Computed values

crystal	space group	system	method	remark	result
unsupported (001) nanosheet comprising 6 cationic layers of t-HfO2 (P42/nmc)	-	indexed using lattice constants 3.6 × 3.6 × 5.2 Å, uncoated, variable-cell relaxation in plane, as-cut area basis	r2SCAN on r2SCAN+rVV10 geometries	not checked against measurements	energy of the crystal that it was cut from relative to the bulk monoclinic (P21/c) phase 147.5 meV per cation
α-quartz SiO2	-	O-site C, q = -1, S = 1/2, approximately C1 symmetry	HSE06	-	net spin on all the C atoms 0.80 electrons; net spin on all the O atoms 0.11 electrons; net spin on all the Si atoms 0.09 electrons
amorphous InGaZnO4	-	O atom (bonded to 2 In and 1 Zn; to 2 In, 1 Ga and 1 Zn without the defect; 3.02 Å from the defect) at an O vacancy holding one H (charge -1; as H on metal; the missing O was bonded to 1 In, 2 Ga and 1 Zn; nearest metals Ga at 2.0 Å, Zn at 2.0 Å, Ga at 2.2 Å, In at 2.4 Å and Zn at 3.3 Å)	HSE06 on r2SCAN geometries	such values missed their lab check; a learned potential made the glass; it may ionize in a larger cell; metals trap two of the electrons, and in HSE06 such forms are almost never as stable as charge +1	quadrupole coupling C_Q of ¹⁷O 3.45 MHz
the gas-phase dissociation ReO(OH)⁺ → Re(OH)⁺ + O	-	-	ωB97M-V//ωB97X-D3(BJ)	not checked against measurements	dissociation energy at 0 K 5.92 eV
gaseous GeCl2(NHMe2)	-	name: dichloro(dimethylamine)germanium	binary-encounter-Bethe (BEB) theory on Hartree-Fock orbitals with an ωB97M-V threshold	not checked against measurements	total electron-impact ionization cross section at 10 eV 0.227 Å²; total electron-impact ionization cross section at 12 eV 0.815 Å²; total electron-impact ionization cross section at 15 eV 2.86 Å²; total electron-impact ionization cross section at 20 eV 6.73 Å²; total electron-impact ionization cross section at 30 eV 12.3 Å²; total electron-impact ionization cross section at 50 eV 16.7 Å²
RuH2 on the Al-terminated (100) surface of RuAl	-	-	rev-vdW-DF2	this method missed its lab check	formation energy (against Ru(s) and H2(g)) 0.10 eV
a free-standing (101) film of 8 cation layers cut from polar orthorhombic (Pca21) ZrO2	-	polar axis c, with 3 × (O replaced by 2 F) on each face per 37 Å² cell	r2SCAN+rVV10	not checked against measurements; it may have no barrier to the lower form; only metastable	effective coordination number in cation layer 7 (counted from the polarization's positive face) 6.5; effective coordination number in cation layer 8 (counted from the polarization's positive face) 5.8
MgRuSn4	I4/mcm	r2SCAN structure	PBEsol	-	ballistic conductance per area (across the (001) plane) 0.251 ×10¹⁵ S/m²; ballistic conductance per area (across the (100) plane) 0.118 ×10¹⁵ S/m²; ballistic conductance per area (across the (110) plane) 0.128 ×10¹⁵ S/m²; ballistic conductance per area (across the (101) plane) 0.180 ×10¹⁵ S/m²; ballistic conductance per area (across the (111) plane) 0.168 ×10¹⁵ S/m²